r²SCAN predicts that La7 Lu1 Nb24 O72 [Cm, no. 8] has an energy of formation of -3.11 eV per atom.
r²SCAN gives C3 Nb2 Zr2 [C2/m, no. 12] an energy of formation of -0.84 eV per atom.
r²SCAN predicts that wurtzite ZnSe(11-20) has an ionization potential of 6.00 eV. When ZnSe (F-43m) is measured, the ionisation energy is 6.82 eV (vacuum-cleaved surface).
DD-RSH-CAM with spin-orbit coupling predicts that Ca1 Nb2 O6 [Pbcn, no. 60] has a calculated band gap of 6.58 eV.
HSE predicts that O4 Se1 Te1 [Ima2, no. 46] has a calculated least direct gap of 4.31 eV.
r2SCAN+rVV10 predicts that Mg2 S3 Zn1(110) [Cmc2₁, no. 36] has an ionization potential of 6.74 eV.
r²SCAN gives In1 Pb3 Zr5 [P6₃/mcm, no. 193] a density of 9.59 g/cm³, an energy above competing phases of -17 meV/atom, a cohesive energy of 4.77 eV/atom and a states at Fermi level of 0.58 per eV per atom.
r²SCAN gives Au5 Pd7(100) [C2/m, no. 12] a surface energy of 1.37 J/m².
r2SCAN+rVV10 predicts that O4 Sr1 W1(001) [P2₁/c, no. 14] has a surface energy of 0.56 J/m².
GGA-PBEsol predicts that Hf5 N1 Si3(0001) [P6₃/mcm, no. 193] has a surface energy of 2.34 J/m².
r2SCAN+rVV10 predicts that Cl1 H2 Nd1 [R-3m, no. 166] has a density of 4.69 g/cm³ and an energy above competing phases of -20 meV/atom.
HSE predicts that YAgO2 [P63/mmc] has a calculated least direct gap of 4.34 eV, a calculated band gap with spin-orbit coupling of 3.83 eV, a density of 5.75 g/cm³ and an energy above competing phases of -21 meV/atom.